Calculated properties

[PBEsol ΔSCF on r2SCAN+rVV10 geometries] adsorbate-free cubic-phase TaN(100) with structural distortion, N atom (in C6H18N3Sn; bonded to 2 C and Sn, and to Ta of the surface; one of 2 alike) of reacted Sn(NMe2)4 (split into C6H18N3Sn (on Ta) and C2H6N (on Ta)), adsorbate coverage of 0.65 per nm² (remark: not checked against measurements; the thin slab distorts; the surface is metastable, as it has a lower form; the slab is probably too thin, so it may be 0.4 eV off; other products may be lower): core-level N 1s binding-energy shift (relative to N bonded to 2 C and Sn in gaseous Sn(NMe2)4, after adding the adsorbate-free surface's work function) = -0.81 eV